We ran r2SCAN+rVV10 on tricarbonyl(2,3-dimethylbutadiene)ruthenium adsorbed on Ru(0001) precovered with one monolayer of H in threefold fcc hollows (supercell area of 1.01 nm²) and found that its d_min(H_molecule–Ru_surface) is 3.08 Å and its Q_Bader(adsorbate) is 0.00 e. When H2 adsorbed on Ru(EtCp)(dmpd)-exposed amorphous HfO₂ (6.7 OH·nm⁻²) carrying O-Ru(EtCp)* from reaction with O-H*, with Hdmpd released (supercell area of 1.19 nm²) is calculated with r2SCAN+rVV10 (remark: one patch of a glass that a learned potential made; the reference surface relaxed to a lower form), the d_min(H_molecule–Ru_surface) is 1.75 Å, the maximum H-H bond elongation in the molecule upon adsorption is 15 % and the Q_Bader(adsorbate) is -0.04 e.